Simulation summary

Ti2As in No. 62, in the unit cell of Ti2P by PBEsol => density of states within about 0.4 eV of the Fermi level 0.756 states/eV per atom
In5PAs4 in Imm2 by PBEsol (remark: without LO-TO splitting) => top optical phonon 307 cm-1
ScKC2O6 in No. 148 by HSE06 (remark: doubtful: it includes the strain energy of another functional's geometry) => energy of formation -2.2 eV/atom
fcc Ar in No. 225 by LDA => elastic constant C44 4.67 GPa, Poisson's ratio (Hill average) 0.302; vs measured: C44 2.25 GPa (fcc, 10 K), Poisson's ratio 0.25 (solid, 0 K, sonic)
Ga2PdCo2IrMn2 in No. 42 by r2SCAN => energy of formation -0.4 eV/atom
Zr3Pd4Si4 in Immm by HSE06 => calculated band gap 0.0 eV
Ni9Y2Mg in No. 160 by HSEsol => net moment 0.3 μB/atom
Zr3TiC2Sn2 in No. 156 by PET-OMAD-S (machine-learned potential) => elastic constant C44 83.04 GPa, Poisson's ratio (Hill average) 0.241, longitudinal speed of sound in a polycrystal 5.638 km/s, transverse speed of sound in a polycrystal 3.293 km/s, elastic Debye temperature 424.4 K